First-principles data

Compound, System, Theory, Remark, Result
elementary step PH2* → PH* + H* on the Al/Cu-terminated θ-CuAl2(101) surface, -, r2SCAN+rVV10//rev-vdW-DF2, the same calculation in rev-vdW-DF2 missed its lab check, energy barrier for the surface reaction from the adsorbed initial state 0.67 eV
reaction AlCpCl2* → AlCl2* + (Cp)* on Al/Cu-terminated η2-CuAl(001) (axes b < c < a), -, optB88-vdW//rev-vdW-DF2, the same calculation in rev-vdW-DF2 missed its lab check, "energy barrier for the surface reaction from the adsorbed initial state 0.70 eV; transition-state level on the energy profile, with the gas-phase reactant as zero -1.70 eV"
N2O* → N2* + O* on Ir(111) precovered with 7.8 CO/nm², cell cross-section 1.03 nm^2, r2SCAN+rVV10//rev-vdW-DF2, "the same calculation in rev-vdW-DF2 missed its lab check on clean surfaces' barriers; the layer rearranges into a higher form than its reference, and a lower one may exist", energy barrier for the surface reaction from the adsorbed initial state 0.04 eV
reaction SiH3N(CH3)2* → SiH2N(CH3)2* + H* on Si-terminated PtSi(011) (axes b < a < c) precovered with 3.8 PF3 per nm², cell cross-section 1.58 nm^2, RPBE//rev-vdW-DF2, "the layer rearranges into a lower form than its reference; counts from the reactant's rearranged layer; the reactant is unbound in this method, so this means little", energy barrier for the surface reaction from the adsorbed initial state 0.91 eV
the reaction HfBr2* → HfBr* + Br* on Hf/N-terminated HfN(100), -, RPBE//rev-vdW-DF2, -, energy barrier for the surface reaction from the adsorbed initial state 1.09 eV
the reaction Si3H8* → SiH3SiH2SiH2* + H* on Si-terminated NiSi2(111) precovered with 15.6 Ni per nm², 1.15 nm² cell, optB88-vdW//rev-vdW-DF2, the same calculation in rev-vdW-DF2 missed its lab check on clean surfaces' barriers; an adsorbate has partly split; it may split as it lands, energy barrier for the surface reaction from the adsorbed initial state 0.25 eV
dissociation of adsorbed Rh(CH2CHCH2)(CO)2 into adsorbed Rh(CH2CHCH)(CO)2 and H on CH3-precovered Al/Rh-terminated RhAl(110) (5.9 CH3/nm²), cell cross-section 1.01 nm^2, rev-vdW-DF2, "this method missed its lab check on clean surfaces' barriers; the barrier may be too high, as the path starts above the reactants' lowest state; the layer rearranges into a higher form than its reference, and a lower one may exist", "energy barrier for the surface reaction from the adsorbed initial state 1.82 eV; transition-state level on the energy profile, with the gas-phase reactant as zero -0.35 eV; ΔEa,app (covered − clean), with gas-phase reference states 1.52 eV"
the reaction SiH3CH3* → CH3* + SiH3* on Si-terminated IrSi(011) (axes b < a < c) precovered with 2.5 CH2CHCH2 per nm², 1.57 nm² cell, rev-vdW-DF2, this method missed its lab check on clean surfaces' barriers, "energy barrier for the surface reaction from the adsorbed initial state 1.97 eV; transition-state level on the energy profile, with the gas-phase reactant as zero 1.67 eV; ΔEa,app (covered − clean), with gas-phase reference states 0.54 eV"
reaction Ta(HN(CH3)2)(N(CH3)2)3N* → Ta(N(CH3)2)3N* + HN(CH3)2* on N-terminated ε-TaN(10-11), -, RPBE//rev-vdW-DF2, the top lies below the separated reactants or products, energy barrier for the surface reaction from the adsorbed initial state -0.03 eV
the reaction HCOOH* → COOH* + H* on Ru(0001) precovered with 2.0 CH2CHCHCH2 per nm², 1.02 nm² cell, RPBE//rev-vdW-DF2, -, "energy barrier for the surface reaction from the adsorbed initial state 0.60 eV; reverse Ea relative to isolated adsorbed products 1.36 eV; ΔEa,app (covered − clean), with gas-phase reference states 0.19 eV"
"CH2N* → HCN* + H* on D0₂₃-ZrAl3(110), Al-terminated", -, rev-vdW-DF2, this method missed its lab check, energy barrier for the surface reaction from the adsorbed initial state 1.21 eV
bond scission in SiHI2* yielding SiI2* + H* on Si-terminated Mo3Si(110) after adsorption of an additional 11.8 Si atoms nm⁻², cell cross-section 1.35 nm^2, optB88-vdW//rev-vdW-DF2, the same calculation in rev-vdW-DF2 missed its lab check on clean surfaces' barriers, "energy barrier for the surface reaction from the adsorbed initial state 0.76 eV; ΔEa,app (covered − clean), with gas-phase reference states 0.95 eV"
the reaction MoO2Br2* → MoO2Br* + Br* on Si-terminated tetragonal MoSi2(112) precovered with 5.6 I per nm², 1.24 nm² cell, RPBE//rev-vdW-DF2, "the surface itself rearranges; the layer rearranges into a higher form than its reference, and a lower one may exist; the search may have missed a lower arrangement of the layer; the reactant is unbound in this method, so this means little", energy barrier for the surface reaction from the adsorbed initial state 1.16 eV
the reaction HCOOH* → CHOH* + O* on Mo(110) precovered with 5.3 I per nm², 1.12 nm² cell, RPBE//rev-vdW-DF2, "the reactant is unbound in this method, so this means little", energy barrier for the surface reaction from the adsorbed initial state 0.04 eV
reaction SiH2Cl2* → SiHCl2* + H* on Si-terminated MnP-type RhSi(011) (axes b < a < c) precovered with 4.4 PF3 per nm², cell cross-section 1.58 nm^2, optB88-vdW//rev-vdW-DF2, the same calculation in rev-vdW-DF2 missed its lab check on clean surfaces' barriers, "energy barrier for the surface reaction from the adsorbed initial state 0.52 eV; reverse Ea relative to isolated adsorbed products 0.49 eV; transition-state level on the energy profile, with the gas-phase reactant as zero 0.06 eV"
the reaction SiH2I2* → SiHI2* + H* on Si-terminated TaSi2(10-12) precovered with 6.5 I per nm², 1.53 nm² cell, optB88-vdW//rev-vdW-DF2, "the same calculation in rev-vdW-DF2 missed its lab check on clean surfaces' barriers; the surface itself rearranges; an adsorbed state may be short-lived; it may split as it lands; the barrier may be far too high, as the path may not begin at the reactant's lowest pose; the search may have missed a lower arrangement of the layer; a lower path, on which other bonds change too, may exist", energy barrier for the surface reaction from the adsorbed initial state 2.32 eV